Computed values

GGA-PBEsol gives trigonal In5AlN6 [No. 157] (remark: doubtful: the gap is so narrow that the bands may be inverted) a hole effective mass (harmonic mean over directions) of 0.125 m_e.